Computed values

| Formula | Space group | System | Method | Remark | Result |
|---|---|---|---|---|---|
| OH-terminated amorphous Al2O3 (7.2 OH nm⁻²) | - | MoO2Cl2 adsorbed on a full inhibitor layer of ethanol (bound by EtOH + OH* → C2H5O* + H2O; 5.4 per nm²), less one molecule per cell,, simulation cell cross-section 1.11 nm² | transition-state theory on HSE06-D3(BJ)//r²SCAN+rVV10 | not checked against measurements; one patch of a glass that a learned potential made; the slab has a lower form; with estimated vibrations | activation energy for molecular desorption from the Arrhenius equation at 400 °C 0.93 eV; lg(k_des/s⁻¹), molecular desorption, T = 250 °C 9.3; lg(k_des/s⁻¹), molecular desorption, T = 400 °C 11.4; lg(k_des/s⁻¹), molecular desorption, T = 550 °C 12.6 |
| gas-phase dissociation W(OMe)4⁻ → W(OMe)3 + OCH3⁻ | - | - | ωB97M-V//ωB97X-D3(BJ) | not checked against measurements | D(0 K) 2.95 eV |
| N at the coincidence interface between Cu(111) and bcc Ta(110) | - | interfacial solute density of one atom per 0.78 nm², 14:10 surface cells in coincidence at 10.2°, tantalum layer strained by 3.1% and -2.7% | DFT-PBEsol | not checked against measurements; an idealized interface, with no sites tried inside the Ta | min E_seg vs. interstitial solute in bulk Cu (E_seg < 0: segregation favored) -4.44 eV |
| amorphous InGaZnO4 of low density (5.24 g/cm³) | - | defect-free | LAK on r²SCAN geometries | such values missed their lab check, which had only other elements; a learned potential made the glass | mean absolute C_Q(¹¹⁵In), avg. of 8 quenched samples 215 MHz; average magnitude of the ¹¹⁵In quadrupole coupling constant C_Q, lowest of 8 melt-quenched structures 204 MHz; average magnitude of the ¹¹⁵In quadrupole coupling constant C_Q, highest of 8 melt-quenched structures 223 MHz; scatter (1σ) of the mean size of the quadrupole coupling C_Q of ¹¹⁵In (over 8 quenched samples) 7 MHz |
| gas-phase dissociation MoO2(OMe)2 → MoO2(OMe) + OCH3 | - | - | PBE0-D3(BJ)//ωB97X-D3(BJ) | not checked against measurements | bond dissociation energy at 0 K 4.01 eV |
| transformation of the [AlF2(OH)(H2O)3] octahedron into the [AlF2(OH)(H2O)2] trigonal bipyramid in water (spin multiplicity 1 for both) | - | water gained or lost referenced to the liquid | ωB97M-V/SMD//B3LYP-D4 with 12 explicit outer waters and a learned potential's vibrations | not checked against measurements; unsure by about 10 kJ/mol | standard Gibbs energy change (ΔG°, 25 °C) 8.0 kJ mol⁻¹ |
| dissociative electron attachment to gas-phase AlBrI yielding AlBr⁻ + I | - | - | ωB97M-V//ωB97X-D3(BJ) | not checked against measurements | thermodynamic threshold energy at 0 K 1.23 eV |
| ferroelectric LiTaO3 | R3c | interstitial W, with the pure elements as reservoirs | DFT-HSE06 | a lower state may be missing; a hybrid suits this metal reservoir poorly; not checked against measurements | energy of formation for net charge +1 with the electron chemical potential at the VBM 0.95 eV; energy of formation for net charge 0 with the electron chemical potential at the VBM 5.66 eV |
| adsorbed TiI4 on amorphous HfO2 at an OH coverage of 6.7 groups per nm² | - | associative (non-dissociative) adsorption at 0.84 nm⁻² | RPBE-D3//r²SCAN+rVV10 | not checked against measurements; one small patch, and a learned potential made the glass | E_slab+ads − E_slab − E_ads,free -1.76 eV |
| isolated neutral Mn–Pt atom pair | - | lowest state found, φ defined by V(r) = (Z_1Z_2e²/4πε_0r)φ(r) | scalar-relativistic r²SCAN | not checked against measurements; lacks spin-orbit coupling, which matters here | screening function χ at an internuclear separation of 1 Å 0.00517; screening function χ at an internuclear separation of 1.1 Å 0.00345; screening function χ at an internuclear separation of 1.2 Å 0.00229; screening function χ at an internuclear separation of 1.3 Å 0.00151; screening function χ at an internuclear separation of 1.4 Å 0.000969; screening function χ at an internuclear separation of 1.5 Å 0.000563 |
| amorphous ternary oxide containing gallium and zinc in a mole ratio of 5 to 1 | - | O atom (bonded to 2 Ga and 1 Zn at 1.82 to 1.91 Å), undefected host, quenched structure no. 1 | r²SCAN with semicore states | such values missed their lab check; a learned potential made the glass | C_Q(¹⁷O) 5.85 MHz |
| Ag(111) with 0.9 Br/nm² on the terrace | - | etch step *Ag + *Br → AgBr(g) (the Ag is an adatom, and takes Br from the terrace), 1.15 nm^2 surface supercell | RPBE//r²SCAN+rVV10 | not checked against measurements; the saddle may be that of another motion | barrier height 0.04 eV; reverse barrier from the adsorbed products 0.04 eV; overall barrier including desorption (largest rise from any state to a later one) 1.11 eV |
| an isolated pair of neutral Ca and Ru atoms | - | lowest electronic state found, positive if the Ru end is positive | scalar-relativistic r²SCAN | - | μ(R = 1.2 Å) 0.89 D; μ(R = 1.3 Å) 0.14 D; μ(R = 1.4 Å) -0.68 D; μ(R = 1.5 Å) -1.48 D; μ(R = 1.6 Å) -2.24 D; μ(R = 1.8 Å) -4.53 D |
| aqueous cleavage of the Ge-O bond of Ge(GeH3)3-OH (a cluster model of germanium) by HF2⁻ | - | 3 additional explicit H₂O, etchant at 1 mol L⁻¹, associative reaction path | PBE0-D3(BJ)/SMD//B3LYP-D4 | this method missed its lab check; the change with temperature is unreliable | common logarithm of the transition-state theory (TST) rate per bond per second in 1 molar etchant at 80 °C 2.7 |
| reaction Ta(N(CH3)2)2(NH)* + H* → Ta(N(CH3)2)(NH)* + HN(CH3)2* on N-terminated ε-TaN(10-11) | - | - | rev-vdW-DF2 | this method puts whole depositions too far uphill | surface reaction energy ΔE, each adsorbate in its own cell 1.22 eV |
| elementary step Mo(OH)F4* + * → MoOF4* + H* on Mo(110) | - | - | optB88-vdW//rev-vdW-DF2 | the same calculation in rev-vdW-DF2 missed its lab check | activation energy (E_a) relative to the adsorbed reactant state 0.98 eV |